Q: What does HSE06-D3(BJ)//r2SCAN+rVV10 with a CCSD(T) cluster correction give for the reaction O-Si(OEt)3* + NH2 → O-Si(OEt)2(OCHMe)* + NH3 (hydrogen abstraction by a radical; following O-H* + Si(OEt)4 → O-Si(OEt)3* + EtOH; the grafted Si is bonded to one O of the surface) on α-cristobalite SiO2(101) with a single-silanol density of 4.9 nm⁻² (1.63 nm² cell) (remark: not checked against measurements; depends by tenths of an eV on whether the radical is hydrogen-bonded; depends on whether the radical takes a hydrogen bond)?
A: The activation energy E_a measured from the adsorbed state is 0.49 eV, the transition-state energy relative to the separated reactants is 0.35 eV, the reverse barrier height measured from the adsorbed product state is 0.97 eV and the overall energy barrier including desorption (largest rise from any state to a subsequent one) is 0.49 eV.